Simulation summary

DFT-HSE06 run on orthorhombic Al5As3Se3 (Pmc21) finished: computed band gap = 2.88 eV